First-principles data

At the PBE level, NaLaHf2Se6 (Amm2) shows a formation energy of -1.30 eV/atom.
At the PBE+D3 level, ordered InP0.8As0.2 (I-4m2) (remark: doubtful: it includes the strain energy of another functional's geometry) shows a formation energy of -0.24 eV/atom.
According to PBEsol, PtGe4 (P4/nbm) has a formation energy of -0.15 eV/atom.
According to PBE+D3(BJ), MoReS2Se2 (P3m1) has a formation energy of -0.55 eV/atom.